Within r²SCAN+SOC, MgLa2P2 (P4/mbm) (remark: doubtful: it includes the strain energy of another functional's geometry) is found to have a heat of formation of -1.34 eV/atom.
orthorhombic Al₃Au₂RhZrHf₂ (Amm2) was studied in MACE-MPA-0 (machine-learned potential), where its heat of formation equals -0.72 eV/atom.
Within r2SCAN, hexagonal SnTa₄C₂As (P-6m2) is found to have a heat of formation of -0.55 eV/atom.
Within r²SCAN+D3(BJ), a sheet of LaHBr2 (P63/mmc) (1 layer) is found to have a heat of formation of -1.95 eV/atom.